| formula | space group | theory | result |
|---|---|---|---|
| SrLaC4 | C2/m, #12 | r2SCAN meta-GGA | mean Bader atomic volume of strontium 18.2 Å3; mean Bader atomic volume of lanthanum 20.8 Å3; mean Bader atomic volume of carbon 17.1 Å3 |
| MgRu2Sb2 | I4/mmm, #139 | r2SCAN meta-GGA | mean Bader atomic volume of magnesium 8.6 Å3; mean Bader atomic volume of ruthenium 22.4 Å3; mean Bader atomic volume of antimony 25.6 Å3 |
| ZrTi4Rh5 | P4/mmm | r2SCAN meta-GGA | mean Bader atomic volume of zirconium 14.9 Å3; mean Bader atomic volume of titanium 9.3 Å3; mean Bader atomic volume of rhodium 20.2 Å3 |
| SrPdIn | Pbcm, #57 | r2SCAN meta-GGA | mean Bader atomic volume of strontium 21.0 Å3; mean Bader atomic volume of palladium 28.6 Å3; mean Bader atomic volume of indium 27.4 Å3 |
| Pt3Se2 | R32, #155 | r2SCAN meta-GGA | mean Bader atomic volume of platinum 19.2 Å3; mean Bader atomic volume of selenium 18.3 Å3 |
| Mg2RhAu4 | I4/mmm, #139 | r2SCAN meta-GGA | mean Bader atomic volume of magnesium 5.9 Å3; mean Bader atomic volume of rhodium 19.2 Å3; mean Bader atomic volume of gold 23.8 Å3 |
| Ti2VAg | P4/mmm, #123 | r2SCAN meta-GGA | mean Bader atomic volume of titanium 12.9 Å3; mean Bader atomic volume of vanadium 17.0 Å3; mean Bader atomic volume of silver 22.5 Å3 |
| Na2Ni(C5O5)2·6H2O | P-1 | r2SCAN+U+rVV10 | mean Bader atomic volume of sodium 8.6 Å3; mean Bader atomic volume of nickel 9.0 Å3; mean Bader atomic volume of hydrogen 1.8 Å3; mean Bader atomic volume of carbon 7.3 Å3; mean Bader atomic volume of oxygen 17.5 Å3 |
| Fr2TlBr3 | C2/m, #12 | r2SCAN+rVV10 | mean Bader atomic volume of francium 45.3 Å3; mean Bader atomic volume of thallium 35.2 Å3; mean Bader atomic volume of bromine 45.2 Å3 |
| FeBr2 | C2/m | r2SCAN+U+rVV10 | mean Bader atomic volume of iron 11.7 Å3; mean Bader atomic volume of bromine 32.4 Å3 |
| HgIn2Ga2Cl6 | P-1, #2 | r2SCAN+rVV10 | mean Bader atomic volume of mercury 35.8 Å3; mean Bader atomic volume of indium 28.4 Å3; mean Bader atomic volume of gallium 15.3 Å3; mean Bader atomic volume of chlorine 30.9 Å3 |
| CoIrZnGe | F-43m, #216 | r2SCAN meta-GGA | mean Bader atomic volume of cobalt 11.1 Å3; mean Bader atomic volume of iridium 18.5 Å3; mean Bader atomic volume of zinc 10.0 Å3; mean Bader atomic volume of germanium 12.4 Å3 |
| NbV14W | Cmmm | r2SCAN meta-GGA | mean Bader atomic volume of niobium 17.1 Å3; mean Bader atomic volume of vanadium 13.2 Å3; mean Bader atomic volume of tungsten 21.6 Å3 |
| ZrV3B4 | Pmm2 | r2SCAN meta-GGA | mean Bader atomic volume of zirconium 12.7 Å3; mean Bader atomic volume of vanadium 9.8 Å3; mean Bader atomic volume of boron 9.8 Å3 |
| CaYAuSi3 | Fmmm | r2SCAN meta-GGA | mean Bader atomic volume of calcium 13.6 Å3; mean Bader atomic volume of yttrium 16.2 Å3; mean Bader atomic volume of gold 28.6 Å3; mean Bader atomic volume of silicon 21.5 Å3 |
| MgCo2In5 | P42/m, #84 | r2SCAN meta-GGA | mean Bader atomic volume of magnesium 6.9 Å3; mean Bader atomic volume of cobalt 16.3 Å3; mean Bader atomic volume of indium 24.3 Å3 |
| Pd8CuAs2 | Cm, #8 | r2SCAN meta-GGA | mean Bader atomic volume of palladium 15.8 Å3; mean Bader atomic volume of copper 12.2 Å3; mean Bader atomic volume of arsenic 14.0 Å3 |
| InSbCl6 | P3 | r2SCAN+rVV10 | mean Bader atomic volume of indium 13.5 Å3; mean Bader atomic volume of antimony 18.6 Å3; mean Bader atomic volume of chlorine 31.6 Å3 |
| HfMnAs2 | P-6m2, #187 | r2SCAN meta-GGA | mean Bader atomic volume of hafnium 14.2 Å3; mean Bader atomic volume of manganese 11.9 Å3; mean Bader atomic volume of arsenic 24.8 Å3 |
| Ni6AlSn | P4/mmm, #123 | r2SCAN meta-GGA | mean Bader atomic volume of nickel 12.4 Å3; mean Bader atomic volume of aluminum 5.2 Å3; mean Bader atomic volume of tin 14.6 Å3 |
| LaTa2O5N | P21, #4 | r2SCAN meta-GGA | mean Bader atomic volume of lanthanum 18.0 Å3; mean Bader atomic volume of tantalum 9.4 Å3; mean Bader atomic volume of oxygen 13.2 Å3; mean Bader atomic volume of nitrogen 15.1 Å3 |
| NdFeSi2 | Cmcm, #63 | r2SCAN meta-GGA | mean Bader atomic volume of neodymium 19.1 Å3; mean Bader atomic volume of iron 13.8 Å3; mean Bader atomic volume of silicon 19.1 Å3 |
| Sc3MnSi3 | C2/m, #12 | r2SCAN meta-GGA | mean Bader atomic volume of scandium 11.8 Å3; mean Bader atomic volume of manganese 15.3 Å3; mean Bader atomic volume of silicon 23.8 Å3 |
| CaPdGe3 | P2/m | r2SCAN meta-GGA | mean Bader atomic volume of calcium 14.0 Å3; mean Bader atomic volume of palladium 21.7 Å3; mean Bader atomic volume of germanium 21.7 Å3 |
| CdB12H12 | Cc, #9 | r2SCAN+rVV10 | mean Bader atomic volume of cadmium 16.2 Å3; mean Bader atomic volume of boron 6.5 Å3; mean Bader atomic volume of hydrogen 9.9 Å3 |
| FeIr5 | Amm2 | r2SCAN meta-GGA | mean Bader atomic volume of iron 9.4 Å3; mean Bader atomic volume of iridium 14.8 Å3 |
| RbBe2AlF8 | R-3m, #166 | r2SCAN meta-GGA | mean Bader atomic volume of rubidium 29.6 Å3; mean Bader atomic volume of beryllium 1.3 Å3; mean Bader atomic volume of aluminum 3.0 Å3; mean Bader atomic volume of fluorine 16.1 Å3 |
| Sc3Rh4Si4 | Immm, #71 | r2SCAN meta-GGA | mean Bader atomic volume of scandium 10.6 Å3; mean Bader atomic volume of rhodium 19.3 Å3; mean Bader atomic volume of silicon 15.5 Å3 |
| TaNi3Se4 | P-43m, #215 | r2SCAN meta-GGA | mean Bader atomic volume of nickel 14.3 Å3; mean Bader atomic volume of tantalum 14.1 Å3; mean Bader atomic volume of selenium 27.8 Å3 |
| Hf2ZrNiPd3As4 | Pm, #6 | r2SCAN meta-GGA | mean Bader atomic volume of hafnium 13.7 Å3; mean Bader atomic volume of zirconium 13.9 Å3; mean Bader atomic volume of nickel 13.5 Å3; mean Bader atomic volume of palladium 17.8 Å3; mean Bader atomic volume of arsenic 20.9 Å3 |
| ZnTeI | C2/m, #12 | r2SCAN+rVV10 | mean Bader atomic volume of zinc 16.2 Å3; mean Bader atomic volume of tellurium 39.5 Å3; mean Bader atomic volume of iodine 43.7 Å3 |
| SrAg2HfF8 | Pmmm | r2SCAN meta-GGA | mean Bader atomic volume of silver 19.6 Å3; mean Bader atomic volume of strontium 16.2 Å3; mean Bader atomic volume of hafnium 9.7 Å3; mean Bader atomic volume of fluorine 13.6 Å3 |